First-principles data

With DD-PBE0, we obtain for interstitial O in amorphous Ga2O3 (remark: a learned potential made the glass; not checked against measurements; a lower hop is often missed) a standard deviation over sites of the lowest single-hop barrier (charge -2, the spare oxide ion moves on) of 0.43 eV. With r2SCAN with HSE06 band edges, we obtain for Pb on Al's site in GaAl7N8 (Cm) (an ordered alloy, on the 2a site with 4 N neighbours at a mean 1.90 Å) (remark: this method missed its lab check on levels) a no-phonon line energy for hole trapping by the defect in charge state 0 of 3.32 eV, a Franck–Condon relaxation energy on hole trapping by the 0 charge state of 0.79 eV, an average phonon energy ⟨ħω⟩ for hole trapping at a defect of charge 0 of 73 meV, a S (Huang–Rhys, lower bound) for h⁺ capture at q = 0 of 10.9, a classical barrier for nonradiative hole capture in charge state 0 of 2.01 eV and a PL FWHM (300 K, hole capture, initial charge 0) of 0.60 eV. Calculations on an Ir atom inserted into amorphous Zr2Al2O7 (charge state +3, EF at midgap, averaged over the lowest-energy site of each cell) with HSE06 on r2SCAN geometries (remark: not checked against measurements; a learned potential made the glass) yield a solution energy relative to an isolated Ir atom of -3.07 eV. Calculations on an O atom (bonded to H and C, and to Hf of the surface; donating an H bond to O) of intact adsorbed iPrOH on hydroxylated monoclinic HfO2(-111), with 2.3 terminal OH, 2.3 bridging OH and 2.3 H2O per nm² (coverage 0.76 per nm²) with HSE06 ΔSCF on r2SCAN+rVV10 geometries (remark: its lab check passed, but had no case like this) yield a BE(O 1s) relative to E_vac of the surface prior to adsorption (single-line experimental calibration) of 538.04 eV and an O 1s relative binding energy (substrate line set to zero) of 3.32 eV. With r2SCAN+rVV10, we obtain for an M-phase (P21/c) Hf0.5Zr0.5O2 (-111) film with 6 layers of metal ions and vacuum on both sides (Hf and Zr in alternate planes, with 2 H2O taken up on each face, doped with 1 Sr for Hf and 1 O vacancy per 44 Å² cell, dopants in the outermost cation layer at the face with the higher vacuum level before doping) (remark: not checked against measurements) a site-averaged strontium effective coordination number of 5.3, an average bond length d_avg at the Sr site of 2.524 Å, a ⟨q_Bader⟩ of Sr of 1.66 e, a min. V_O–Sr spacing of 1.33 Å and a mean change in the vectors of bonds distant from the dopant sites of 0.01 Å. With DFT (LDA), we obtain for a rutile (100) TiO2/HfO2 SL (period of 7 + 1 cation planes, zero-stress cell, P2/m symmetry, axes of the ideal rutile cell, single domain, constant strain, T = 0 K) (remark: the same calculation in r2SCAN+rVV10 missed its lab check; the rutile cell can't hold a distortion that may lower it; functionals disagree on whether it's polar; undoped rutile TiO2 comes out much too soft) a dielectric constant κ normal to the layers, averaged over the field range ±1 MV/cm of 119, a change in cross-plane polarization from 0 to 1 MV/cm of 10.44 μC cm⁻² and a stored energy density ∫E dP from 0 to 1 MV/cm normal to the layers of 5.13 J/cm³. With PBEsol ΔSCF on r2SCAN+rVV10 geometries, we obtain for a Cl atom (in Cl3Si; bonded to Si; one of 3 alike) of the adsorbed product of the step SiCl4 → SiCl3* + Cl* on clean Pt(111) surface (adsorption density 0.94 nm⁻²) (remark: not checked against measurements; the program warned about the relaxation's electronic state; the product may have lower forms) a Cl 2p3/2 binding energy shift relative to Cl bonded to Si in gas-phase SiCl4 (work function of the adsorbate-free surface added) of -2.19 eV. Calculations on bulk AlSb (F-43m) in which 3.12% of the antimony sites are occupied by tellurium (impurity density 5.4×10²⁰ cm⁻³) (regular array of uncharged dopant atoms, r2SCAN+rVV10-optimized cell of the undoped host, spin-orbit effects omitted) with LAK on r2SCAN geometries (remark: the same calculation in HSE06 missed its lab check) yield a calculated energy gap change due to doping, between the band edges of host character of 0.004 eV. With r2SCAN ΔSCF, we obtain for Ir_i in β-silicon nitride (P63/m, hexagonal) (charge +3, atom: Si with 4 N at 1.69 to 1.80 Å, 2.8 Å from the defect) (remark: such values missed their lab check; the frozen core may make Si's shifts 10 to 20% too large) a Si 2p core-electron binding energy shift (ΔCEBE) relative to the pristine lattice of 1.80 eV, a Si 2p initial-state CLS vs. defect-free bulk of 1.91 eV and a final-state contribution to the Si 2p core-level shift relative to the perfect crystal of -0.11 eV. With hybrid DFT (HSE06), we obtain for N on O's site next to Sr on Hf's site in HfZrO4 (Pc) (polar orthorhombic phase, Hf and Zr in alternate (001) planes, charge +2, spin 1/2, on the O site with 2 Hf and 1 Zr at a mean 2.11 Å, about C1 symmetry, nucleus: Zr with 7 O at 2.05 to 2.44 Å, 3.3 Å from the atom with the most spin) (remark: the isotropic part is numerically unsure by about 3 MHz; the isotropic part lacks core polarization) an isotropic hyperfine parameter a for zirconium-91 of -14.3 MHz. Calculations on diffusion of the interstitial C along the coincidence interface of C54 TiSi2(001) with Ta-terminated WC-type TaN(0001) (matched at 7:19 surface cells, rotated by 4.2°, TaN strained by -1.2% and -1.8%, with a the shortest axis and c the longest) with DFT (PBEsol) (remark: the same calculation in r2SCAN missed its lab check; an idealized interface; not relaxed in its magnetic state) yield a migration energy barrier in the [110] direction of 1.84 eV, an in-plane diffusion barrier normal to [110] of 1.84 eV, a migration barrier along the easiest direction, referenced to bulk of 0.90 eV and a migration barrier in the easiest direction minus the bulk's, plus the segregation energy of -1.30 eV. With binary-encounter-Bethe (BEB) theory on Hartree-Fock orbitals with an ωB97M-V threshold, we obtain for gaseous ZrH(iPr)3 (name: hydridotriisopropylzirconium) (remark: not checked against measurements) a total electron ionization cross section at 50 eV of 28.5 Å², a total electron ionization cross section at 70 eV of 30.0 Å², a total electron ionization cross section at 100 eV of 29.0 Å², a total electron ionization cross section at 200 eV of 22.7 Å², a total electron ionization cross section at 500 eV of 13.2 Å² and a total electron ionization cross section at 1000 eV of 7.98 Å². Calculations on interstitial chlorine (Cl_i) diffusion in molybdenum phosphide (MoP) (P-6m2, hexagonal) (via kick-out of P by Cl, along the fastest direction [001], p(Cl2) = 1 bar, assuming a dilute solution and no compound formation) with PBEsol + harmonic transition-state theory on rescaled r2SCAN geometries and vibrations (remark: not checked against measurements; the small cell strains the saddle, raising its energy; one saddle of the network is mostly a move of host atoms, with an assumed prefactor; reaching this path from the most stable site may cost more) yield a log₁₀ of the permeability Φ (atoms m⁻¹ s⁻¹) at 100 °C of -101.3, a log₁₀ of the permeability Φ (atoms m⁻¹ s⁻¹) at 400 °C of -48.1 and a log₁₀ of the permeability Φ (atoms m⁻¹ s⁻¹) at 800 °C of -23.4. With LC-ωPBE-D3(BJ)/SMD//B3LYP-D4, we obtain for the aqueous-phase reaction of F⁻ with Si(SiH3)(OH)2-SiH3 (Si cluster model) that breaks the Si-Si bond (1 explicit waters beyond the reactants, c(etchant) = 1 mol/L, associative) (remark: this method missed its lab check; with so few waters the separated reactants lie too high, so the etchant seems too reactive) a ΔG of the reactant complex vs. separated reactants (25 °C) of -9.9 kJ mol⁻¹, a Gibbs free energy change at 25 °C from the separated reactants to transition state 1 (Si-F bond-forming step) of 13.2 kJ mol⁻¹, a ΔG(INT1, adduct) at 25 °C relative to separated reactants of -2.6 kJ mol⁻¹, a ΔG(TS2, Si–Si cleavage) vs. separated reactants at 25 °C of 17.1 kJ mol⁻¹, a ΔG(separated reactants → Int2) at 25 °C, with the bond cleaved and a new substituent on the central atom of 8.6 kJ mol⁻¹ and a free energy of the H-transfer transition state TS3 relative to the isolated reactants at 25 °C of 11.6 kJ mol⁻¹. With DFT (PBEsol), we obtain for the band of the bend of SiH bonded to three Si (4 modes per cell) beside the reacting site before the step SiH2Cl2(g) → SiHCl2* + H* (at two bonded surface atoms (bare Si and bare Si)) on otherwise H-terminated Si(110) (1.3 nm² surface cell) (remark: not checked against measurements; rough, from few k-points) an IR intensity per cell summed over both in-plane directions of 1100 km/mol. With HSE06-D3(BJ)//r2SCAN+rVV10 with a ωB97M-V cluster correction, we obtain for the reaction Zn-O-H* + LaCp3 → Zn-O-La(C5H5)2* + CpH (next cycle's ligand exchange; following O-H* + ZnMe2 → O-ZnMe* + CH4 and then O-ZnMe* + H2O → O-Zn(OH)* + CH4; the grafted Zn is bonded to one O and one OH of the surface) on (101) face of α-cristobalite (SiO2) bearing 4.9 single silanols (≡Si–OH) per square nanometre (cell area 1.63 nm²) (remark: not checked against measurements; includes a rearrangement of the surface; other bonds change too) a reactant adsorption energy (negative if bound) of -1.70 eV. Calculations on the gas-phase reaction AlMeCl2 → AlCl2 + Me with a collision-limit estimate on ωB97M(2)//PBE0-D3(BJ) (remark: not checked against measurements) yield a log10 of the upper limit to the high-pressure-limit rate constant (s⁻¹) at 200 °C of -21.5, a log10 of the upper limit to the high-pressure-limit rate constant (s⁻¹) at 300 °C of -14.7 and a log10 of the upper limit to the high-pressure-limit rate constant (s⁻¹) at 400 °C of -9.9. Calculations on an O atom (bonded to 2 In and 2 Zn; 3.08 Å from the defect) at interstitial H (charge -1; as H on metal; nearest metals In at 1.9 Å, In at 2.0 Å, In at 3.0 Å, Zn at 3.5 Å and Zn at 3.6 Å) in amorphous In-Ga-Zn-O (In:Ga:Zn = 2:1:3) with LAK on r2SCAN geometries (remark: such values missed their lab check; a learned potential made the glass; usually not the lowest form at this charge; includes a lasting rearrangement of the glass) yield a ¹⁷O quadrupole coupling constant (C_Q) of 2.66 MHz. With DFT (r2SCAN), we obtain for an O atom (bonded to 1 In and 2 Ga; 3.12 Å from the defect) at an O vacancy with one H 3.7 Å away (charge -1; as H on metal; the missing O was bonded to 2 Ga and 1 Zn; the metals nearest to the vacant site are Zn at 1.4 Å, In at 1.9 Å, Zn at 2.3 Å, Ga at 3.0 Å and Zn at 3.3 Å) in amorphous In-Ga-Zn oxide (In:Ga:Zn = 1:1:2) (remark: not checked against measurements; a learned potential made the glass; metals trap two of the electrons, and in HSE06 such forms are almost never as stable as charge +1; without the cell's charged background, about 0.2 eV higher per unit of positive charge; with the core hole its sign may differ) an initial-state ΔBE(O 1s) vs. the O mean in the defect-free film of 0.47 eV and an initial-state chemical shift of the O 1s XPS binding energy from the same atom's defect-free value of 0.01 eV. Calculations on Co on a Si site at the Σ5 (210)[001] symmetric tilt grain boundary of CaF2-type NiSi2 (Si-site substitution at the loosest site, GB area per solute 1.30 nm²) with DFT (r2SCAN) (remark: not checked against measurements) yield an E_seg vs. substitutional solute in bulk NiSi2 (E_seg < 0: segregation favored) of 0.03 eV. With hybrid DFT (HSE06), we obtain for P_O in magnesium zinc oxide (MgZnO2) (Pmc21, orthorhombic) (ordered alloy, 2a site coordinated by 2 Mg and 2 Zn at an average distance of 1.98 Å) (remark: a charge may not be stable; an unsure finite-size correction; the host's gap may be too narrow; not checked against measurements) a (7+/5+) CTL above the VBM of 0.14 eV and a (7+/5+) CTL below the CBM of 3.72 eV. With harmonic transition-state theory on r2SCAN+rVV10//rev-vdW-DF2, we obtain for the reaction Ni(CH2CHCH2)(Cp)* → Ni(CH2CHCH2)* + (Cp)* on Ni/Si-terminated NiSi(111) precovered with 1.9 (Cp) per nm² (1.54 nm² cell) (remark: the same calculation in rev-vdW-DF2 missed its lab check on clean surfaces' barriers; a lower path may have been missed; may be too fast, as any rise to the separated fragments isn't counted) a base-10 logarithm of the forward reaction rate constant in s⁻¹ at 200 °C of 5.2, a base-10 logarithm of the forward reaction rate constant in s⁻¹ at 300 °C of 6.8, a base-10 logarithm of the forward reaction rate constant in s⁻¹ at 400 °C of 7.9 and a log₁₀ of the reaction probability per gas-surface collision at 300 °C, without blocking by the layer of 0.0. With r2SCAN+rVV10//rev-vdW-DF2, we obtain for the reaction SiH4* → SiH3* + H* on Si-terminated Mo3Si(110) precovered with 7.4 Br per nm² (1.35 nm² cell) (remark: the same calculation in rev-vdW-DF2 missed its lab check on clean surfaces' barriers) a barrier height from the adsorbed reactant to the transition state of 0.64 eV and an ETS − E(gas-phase reactant) of 0.45 eV. Calculations on an O atom (bonded to 3 Al at 1.77 to 1.94 Å; 2.4 Å from the defect's centre; 4.5 Å into the amorphous Al2O3 from the interface) at an O vacancy (charge +2; 3.3 Å into the amorphous Al2O3 from the interface) in a stack of a-Al2O3/a-In3GaZn2O8 stack with r2SCAN ΔSCF on HSE06 geometries (remark: atoms' shifts narrowly missed their lab check; one small model of the interface; includes a wider rearrangement of the stack) yield a ΔEB(O 1s) referenced to the average line position inside the a-Al2O3 layer without the defect of 0.95 eV.